Relaxed structures from a DFT study of the aqueous cleavage of the Si-Si bond of SiHF-Si on an edge of a ten-atom cage cut from silicon and capped with H, as on a (100) face (a cluster model of silicon) by F⁻ with NH4⁺; 3 further explicit waters, its parts already together

They can include metastable forms and fragments. Learned potentials proposed many of the starting structures.

The reactants' complex (2 F, 25 H, 1 N, 3 O and 10 Si atoms, singlet), relaxed in B3LYP-D4 in a continuum of water:
41
pbc="F F F"
F -0.617 3.646 0.147
Si -0.62 2.037 -0.353
Si -1.249 0.956 1.632
Si -0.68 -1.314 1.634
Si 1.592 -1.562 1.106
Si 2.791 -0.526 2.843
Si 2.264 1.763 2.934
Si -0.037 1.998 3.353
Si 2.835 2.767 0.887
Si 1.649 1.732 -0.86
Si 2.283 -0.521 -0.88
F -0.818 -0.218 -1.277
N -3.452 -0.566 -1.449
O -3.299 -3.274 -2.254
O -0.634 -2.814 -1.887
O -0.388 0.315 -3.848
H -1.604 2.133 -1.453
H -2.712 1.128 1.881
H -0.851 -1.83 3.025
H -1.575 -2.121 0.768
H 1.953 -3.01 1.072
H 4.256 -0.689 2.622
H 2.46 -1.163 4.149
H 3.039 2.405 4.037
H -0.357 1.37 4.667
H -0.388 3.443 3.451
H 2.536 4.225 0.943
H 4.303 2.62 0.672
H 2.004 2.393 -2.151
H 3.776 -0.577 -0.892
H 1.821 -1.231 -2.098
H -3.567 -1.554 -1.774
H -3.903 -0.446 -0.536
H -2.417 -0.369 -1.37
H -3.882 0.077 -2.121
H -3.497 -3.443 -3.188
H -2.312 -3.202 -2.206
H -0.056 -2.876 -2.662
H -0.641 -1.854 -1.652
H -0.53 0.117 -2.891
H 0.523 0.034 -4.019

The products' complex (2 F, 25 H, 1 N, 3 O and 10 Si atoms, singlet), relaxed in B3LYP-D4 in a continuum of water:
41
pbc="F F F"
F 1.075 -2.527 -2.429
Si 1.261 -2.648 -0.664
Si -0.914 -1.778 -0.375
Si -0.909 0.505 -0.922
Si 0.319 1.832 0.591
Si 1.283 0.606 2.343
Si -0.373 -0.716 3.351
Si -1.624 -2.028 1.841
Si -1.862 0.788 4.369
Si -2.836 2.138 2.711
Si -1.176 3.351 1.574
F 1.49 -2.778 1.064
N 2.794 0.55 -2.617
O -0.528 -1.674 -4.396
O 2.536 -1.533 -0.792
O 1.116 0.463 -4.874
H 1.567 -4.093 -0.827
H -1.905 -2.429 -1.287
H -0.333 0.708 -2.28
H -2.301 1.038 -0.962
H 1.384 2.57 -0.152
H 1.794 1.572 3.359
H 2.446 -0.192 1.877
H 0.246 -1.588 4.392
H -3.058 -1.647 2.001
H -1.516 -3.455 2.259
H -1.153 1.663 5.345
H -2.925 0.05 5.109
H -3.851 3.054 3.3
H -0.471 4.237 2.542
H -1.796 4.215 0.53
H 2.626 1.428 -2.114
H 3.762 0.548 -2.955
H 2.141 0.494 -3.437
H 2.655 -0.257 -1.957
H 2.922 -1.292 0.063
H -0.014 -2.026 -3.634
H -3.532 1.259 1.73
H 0.457 -0.265 -4.74
H 0.587 1.274 -4.917
H -1.384 -1.417 -4.02

An intermediate (2 F, 25 H, 1 N, 3 O and 10 Si atoms, singlet), relaxed in B3LYP-D4 in a continuum of water:
41
pbc="F F F"
F -1.697 1.392 1.074
Si -0.02 1.419 0.36
Si 0.932 1.101 2.49
Si 2.956 -0.064 2.26
Si 2.58 -2.097 1.144
Si 1.104 -3.379 2.446
Si -0.938 -2.245 2.693
Si -0.511 -0.212 3.791
Si -1.855 -1.938 0.552
Si -0.415 -0.624 -0.753
Si 1.605 -1.797 -0.972
F 1.634 1.561 -0.39
N -0.605 1.607 -4.168
O -2.326 3.06 -2.508
O 1.963 1.664 -3.038
O -3.71 1.55 -0.679
H -0.34 2.75 -0.216
H 1.192 2.393 3.199
H 3.968 0.745 1.525
H 3.541 -0.382 3.596
H 3.87 -2.839 1.002
H 0.874 -4.702 1.797
H 1.705 -3.641 3.785
H -1.86 -3.081 3.52
H 0.105 -0.531 5.112
H -1.79 0.498 4.071
H -3.208 -1.324 0.654
H -2.039 -3.287 -0.06
H -1.026 -0.451 -2.106
H 2.553 -1.089 -1.877
H 1.371 -3.147 -1.563
H -0.589 2.044 -5.095
H -0.927 0.638 -4.262
H -1.265 2.133 -3.54
H 0.362 1.613 -3.757
H -1.746 3.584 -1.933
H -2.841 2.491 -1.882
H 1.869 1.633 -2.057
H 2.45 0.856 -3.262
H -3.022 1.451 0.019
H -3.903 0.645 -0.968

An intermediate (2 F, 25 H, 1 N, 3 O and 10 Si atoms, singlet), relaxed in B3LYP-D4 in a continuum of water:
41
pbc="F F F"
F -3.108 0.521 0.497
Si -1.919 -0.541 0.193
Si -1.395 -1.679 2.172
Si -0.635 -0.197 3.828
Si 1.427 0.724 3.204
Si 2.971 -1.02 2.934
Si 2.257 -2.41 1.186
Si 0.198 -3.359 1.781
Si 1.995 -1.163 -0.808
Si 2.209 1.188 -0.811
Si 1.159 1.913 1.174
F -2.593 -1.59 -0.848
N -1.011 -0.085 -3.754
O -3.413 1.047 -2.851
O -1.88 3.011 -1.695
O 0.326 2.351 -3.252
H -0.896 0.186 -0.573
H -2.704 -2.28 2.566
H -1.652 0.873 4.028
H -0.549 -0.981 5.093
H 1.877 1.612 4.319
H 3.129 -1.793 4.2
H 4.309 -0.451 2.6
H 3.232 -3.532 1.021
H -0.297 -4.26 0.702
H 0.287 -4.162 3.034
H 3.007 -1.74 -1.751
H 0.682 -1.617 -1.374
H 3.626 1.216 -0.258
H -0.325 2.057 1.014
H 1.619 3.305 1.486
H -0.422 0.777 -3.697
H -0.606 -0.814 -3.157
H -1.05 -0.423 -4.721
H -1.972 0.166 -3.419
H -2.962 1.763 -2.339
H -4.034 0.633 -2.233
H -1.607 2.844 -0.779
H -1.068 2.854 -2.231
H 0.743 2.958 -3.884
H 1.044 2.101 -2.599

An intermediate (2 F, 25 H, 1 N, 3 O and 10 Si atoms, singlet), relaxed in B3LYP-D4 in a continuum of water:
41
pbc="F F F"
F 3.257 0.307 0.414
Si 2.826 -0.069 -1.142
Si 1.156 1.221 -2.169
Si 0.384 2.872 -0.66
Si -1.933 3.041 -0.283
Si -3.128 2.222 -2.125
Si -2.624 -0.054 -2.376
Si -0.442 -0.148 -3.231
Si -2.845 -1.201 -0.338
Si -1.399 -0.343 1.305
Si -2.442 1.74 1.604
F 4.134 0.8 -1.779
N 1.723 -2.236 3.456
O 2.25 -3.426 0.906
O 1.354 -1.199 -0.33
O 1.631 0.465 2.704
H 3.32 -1.385 -1.587
H 1.817 1.995 -3.261
H 1.077 2.692 0.646
H 0.874 4.169 -1.213
H -2.248 4.49 -0.093
H -4.589 2.41 -1.888
H -2.79 2.971 -3.371
H -3.519 -0.638 -3.423
H 0.059 -1.552 -3.25
H -0.497 0.297 -4.655
H -2.537 -2.633 -0.652
H -4.312 -1.193 -0.026
H -1.945 -1.096 2.506
H -3.928 1.78 1.798
H -1.882 2.479 2.78
H 1.933 -2.76 2.581
H 0.796 -2.507 3.802
H 1.73 -1.206 3.245
H 2.425 -2.456 4.171
H 3.183 -3.608 0.706
H 1.776 -4.241 0.672
H 0.612 -0.829 0.24
H 1.663 -2.033 0.116
H 2.295 0.509 1.991
H 0.785 0.354 2.209
